According to r²SCAN+rVV10, monoclinic ZrV2Se4 [C2/m] has a crystal density of 5.72 g/cm³, a decomposition energy (negative if stable) of 47 meV atom⁻¹, a cohesive energy of the solid of 5.05 eV atom⁻¹ and a total density of states (TDOS) at EF of 0.10 per eV per atom.